First-principles data

MoO<sub>6</sub>W in Cmm2 (+3% axial strain along [001] at fixed cross-section) was studied in DFT (r2SCAN), where its average distance from each atom to its closest neighbor equals 1.773 Å, its minimum first-shell distance around Mo equals 1.717 Å and its maximum first-shell bond length around molybdenum equals 1.800 Å.
AlSbV<sub>6</sub> in Pm-3 (using the Nb<sub>6</sub>AlSb cell parameters) was studied in DFT (PBE) (remark: doubtful), where its average distance from each atom to its closest neighbor equals 2.514 Å.
Nb<sub>2</sub>SSe<sub>2</sub>Te in P3m1 (using the Mo<sub>2</sub>SSe<sub>2</sub>Te cell parameters) was studied in PBE+D3(BJ), where its average distance from each atom to its closest neighbor equals 2.566 Å and its average distance from the Nb site to its 6 nearest neighbors equals 2.597 Å.
Within DFT (PBE), CoMn<sub>3</sub> in P4/mmm ((001) plane strained biaxially by +3%, remaining dimensions unchanged) (remark: doubtful) is found to have an average distance from each atom to its closest neighbor of 2.527 Å, a minimum first-shell distance around Mn of 2.527 Å and a maximum first-shell bond length around manganese of 2.527 Å.
Within DFT (PBEsol), F<sub>2</sub>HfN<sub>2</sub>V in Pm (+2.25% [100]/[010] shear strain) is found to have an average distance from each atom to its closest neighbor of 1.967 Å, a minimum first-shell distance around Hf of 2.007 Å and a maximum first-shell bond length around hafnium of 2.247 Å.
Within DFT (PBEsol), Nd<sub>2</sub>NiO<sub>4</sub> in I4/mmm ((110) plane strained biaxially by +2%, remaining dimensions unchanged) is found to have an average distance from each atom to its closest neighbor of 2.145 Å, a minimum first-shell distance around Ni of 1.933 Å and a maximum first-shell bond length around nickel of 1.933 Å.
YScTa2O8 in I-4 (using the LaScTa2O8 cell parameters) was studied in DFT (PBE), where its average distance from each atom to its closest neighbor equals 1.978 Å and its average distance from the Y site to its 8 nearest neighbors equals 2.404 Å.
PbSiGe2 in Pmm2 (+6.75% shear strain between [100] and [001]) was studied in DFT (PBEsol), where its average distance from each atom to its closest neighbor equals 2.500 Å, its minimum first-shell distance around Pb equals 2.641 Å and its maximum first-shell bond length around lead equals 2.713 Å.
Within DFT (PBEsol), PbSZr in P4/nmm ((001) plane strained biaxially by -4.5%, remaining dimensions unchanged) is found to have an average distance from each atom to its closest neighbor of 2.627 Å, a minimum first-shell distance around S of 2.598 Å and a maximum first-shell bond length around sulfur of 2.757 Å.
Ge<sub>3</sub>N<sub>8</sub>Si<sub>3</sub> in P-6 ((0001) plane strained biaxially by -3%, remaining dimensions unchanged) was studied in DFT (PBEsol), where its average distance from each atom to its closest neighbor equals 1.735 Å.
Within DFT (PBEsol), Mo<sub>3</sub>N<sub>2</sub>Ti in Imm2 (+1.5% [010]/[100] shear strain) is found to have an average distance from each atom to its closest neighbor of 2.065 Å, a minimum first-shell distance around Mo of 2.069 Å and a maximum first-shell bond length around molybdenum of 2.117 Å.
Within DFT (PBE), GeSi in P-3m1 (using the SiSn cell parameters) is found to have an average distance from each atom to its closest neighbor of 2.593 Å and an average distance from the Ge site to its 4 nearest neighbors of 2.634 Å.
rock-salt LaP ((001) plane strained biaxially by +2.4%, remaining dimensions unchanged) was studied in DFT (PBE), where its average distance from each atom to its closest neighbor equals 3.027 Å, its minimum first-shell distance around P equals 3.027 Å and its maximum first-shell bond length around phosphorus equals 3.099 Å.
Within DFT (PBE), IrSi in P2<sub>1</sub>3 (using the CoSi cell parameters) is found to have an average distance from each atom to its closest neighbor of 2.338 Å and an average distance from the Ir site to its 13 nearest neighbors of 2.552 Å.
Within DFT (PBEsol), Sr2Pt5Zn5 in Amm2 (on the lattice of Sr2Pt5Cd5) is found to have an average distance from each atom to its closest neighbor of 2.736 Å and a mean radius of the first coordination shell around the zinc site of 2.912 Å.
Within DFT (PBE), Ge<sub>5</sub>Si<sub>9</sub> in Cm (+1.2% [001]/[010] shear strain) is found to have an average distance from each atom to its closest neighbor of 2.391 Å, a minimum first-shell distance around Ge of 2.415 Å and a maximum first-shell bond length around germanium of 2.490 Å.
HfO<sub>4</sub>W in Pc ((100) plane strained biaxially by -2.25%, remaining dimensions unchanged) was studied in DFT (PBE), where its average distance from each atom to its closest neighbor equals 1.979 Å, its minimum first-shell distance around Hf equals 2.017 Å and its maximum first-shell bond length around hafnium equals 2.524 Å.
Within DFT (PBE), a sheet of NbMo2S3Se3 (+0.5% biaxial strain in its plane) is found to have an average distance from each atom to its closest neighbor of 2.465 Å, a vertical distance between the top and bottom atoms of 3.480 Å, a minimum first-shell distance around S of 2.401 Å and a maximum first-shell bond length around sulfur of 2.471 Å.
Within DFT (PBEsol), CoCuTi<sub>2</sub> in P4/mmm (+6.75% [100]/[001] shear strain) is found to have an average distance from each atom to its closest neighbor of 2.492 Å, a minimum first-shell distance around Cu of 2.602 Å and a maximum first-shell bond length around copper of 3.111 Å.
Within DFT (PBEsol), a sheet of ZrSnSe4 (+2.4% biaxial strain in its plane) is found to have an average distance from each atom to its closest neighbor of 2.697 Å, a vertical distance between the top and bottom atoms of 3.105 Å, a minimum first-shell distance around Sn of 2.707 Å and a maximum first-shell bond length around tin of 2.802 Å.
A two-dimensional crystal of Hf<sub>3</sub>SSe<sub>7</sub>Ti (in-plane ε<sub>xx</sub> = ε<sub>yy</sub> = +2%) was studied in DFT (PBEsol), where its average distance from each atom to its closest neighbor equals 2.595 Å, its vertical distance between the top and bottom atoms equals 3.179 Å, its minimum first-shell distance around Hf equals 2.532 Å and its maximum first-shell bond length around hafnium equals 2.690 Å.
CoHfNi<sub>2</sub>Si<sub>4</sub> in Pm (+1.6% axial strain along [100] at fixed cross-section) was studied in DFT (PBE), where its average distance from each atom to its closest neighbor equals 2.361 Å, its minimum first-shell distance around Hf equals 2.736 Å and its maximum first-shell bond length around hafnium equals 3.448 Å.
Within DFT (PBE), AgBiO<sub>3</sub> in R-3 (using the NaBiO<sub>3</sub> cell parameters) is found to have an average distance from each atom to its closest neighbor of 2.187 Å and an average distance from the Ag site to its 6 nearest neighbors of 2.479 Å.
A sheet of InI (-0.8% biaxial strain in its plane) was studied in DFT (PBEsol), where its average distance from each atom to its closest neighbor equals 3.172 Å, its vertical distance between the top and bottom atoms equals 3.536 Å, its minimum first-shell distance around In equals 3.172 Å and its maximum first-shell bond length around indium equals 3.363 Å.